[DFT-r2SCAN] copper (Cu) in Fm-3m, free-standing 1.24 nm thick (111) film, 6 atomic layers, with 9 N atoms/nm² adsorbed in an ordered layer on the top face, 300 K, current along [10-1], by projection on atomic spheres (remark: the adsorbed layer is unstable against desorbing as molecules): fraction of the ballistic conductance carried by layer 6 from the top = 14.9 %
[DFT-r2SCAN] titanium nitride (TiN) in Fm-3m, free-standing 1.19 nm diameter [100] nanowire, 50 atoms per repeat, as Ti25N25, 300 K, current along the wire, by projection on atomic spheres: fraction of the ballistic conductance carried by undercoordinated atoms = 64.0 %
[DFT-r2SCAN] TiSi2 in Cmcm, free-standing 0.53 nm thick (001) film, 3 atomic layers, 300 K, current along [100], by projection on atomic spheres: relative contribution of atomic layer 1 from the top (titanium and silicon) to the ballistic conductance = 39.2 %, relative contribution of atomic layer 2 from the top (titanium and silicon) to the ballistic conductance = 21.5 %
[DFT-r2SCAN] nickel disilicide (NiSi2) in Fm-3m, free-standing 3.11 nm thick (111) film, 30 atomic layers, both faces Si-terminated and cut 0.78 Å above the next Ni layer, 300 K, current along [10-1], by projection on atomic spheres: fraction of the ballistic conductance carried by layer 7 from the top (Si) = 1.8 %, fraction of the ballistic conductance carried by layer 8 from the top (Ni) = 6.7 %, fraction of the ballistic conductance carried by layer 9 from the top (Si) = 2.0 %, fraction of the ballistic conductance carried by layer 10 from the top (Si) = 1.9 %, fraction of the ballistic conductance carried by layer 11 from the top (Ni) = 6.6 %, fraction of the ballistic conductance carried by layer 12 from the top (Si) = 1.9 %
[DFT-r2SCAN] NiAl in Pm-3m, free-standing 4.05 nm thick (110) film, 20 atomic layers, 300 K, current along [001], by projection on atomic spheres: relative contribution of atomic layer 7 from the top (aluminum and nickel) to the ballistic conductance = 4.9 %, relative contribution of atomic layer 8 from the top (aluminum and nickel) to the ballistic conductance = 4.8 %, relative contribution of atomic layer 9 from the top (aluminum and nickel) to the ballistic conductance = 4.8 %, relative contribution of atomic layer 10 from the top (aluminum and nickel) to the ballistic conductance = 4.9 %
[DFT-r2SCAN] MoSi2 in I4/mmm, free-standing 0.59 nm thick (101) film, 6 atomic layers, both faces Si-terminated and cut 0.99 Å above the next Mo layer, with 7.4 O atoms/nm² adsorbed in an ordered layer on the top face, 300 K, current along [010], by projection on atomic spheres: fraction of the ballistic conductance carried by the adsorbed O atoms = 8.0 %, fraction of the ballistic conductance carried by layer 1 from the top (Si) = 5.2 %, fraction of the ballistic conductance carried by layer 2 from the top (Mo) = 41.4 %, fraction of the ballistic conductance carried by layer 3 from the top (Si) = 2.2 %, fraction of the ballistic conductance carried by layer 4 from the top (Si) = 2.8 %, fraction of the ballistic conductance carried by layer 5 from the top (Mo) = 36.2 %
[DFT-r2SCAN] niobium (Nb) in Im-3m, free-standing 3.05 nm thick (110) film, 13 atomic layers, 300 K, current along [1-1-1], by projection on atomic spheres: fraction of the ballistic conductance carried by layer 1 from the top = 7.6 %, fraction of the ballistic conductance carried by layer 2 from the top = 6.1 %, fraction of the ballistic conductance carried by layer 3 from the top = 7.8 %, fraction of the ballistic conductance carried by layer 4 from the top = 8.0 %, fraction of the ballistic conductance carried by layer 5 from the top = 8.2 %, fraction of the ballistic conductance carried by layer 6 from the top = 8.3 %
[DFT-r2SCAN] tantalum phosphide (TaP) in I41md, free-standing 1.71 nm thick (001) film, 12 atomic layers, unlike faces with the top one Ta-terminated, 300 K, current along the more conductive in-plane <100> axis, by projection on atomic spheres (remark: magnetic here, unlike the bulk, perhaps spuriously; functionals differ widely on its moments): fraction of the ballistic conductance carried by layer 7 from the top (Ta) = 7.7 %, fraction of the ballistic conductance carried by layer 8 from the top (P) = 1.5 %, fraction of the ballistic conductance carried by layer 9 from the top (Ta) = 8.9 %, fraction of the ballistic conductance carried by layer 10 from the top (P) = 1.9 %, fraction of the ballistic conductance carried by layer 11 from the top (Ta) = 12.6 %, fraction of the ballistic conductance carried by layer 12 from the top (P) = 7.9 %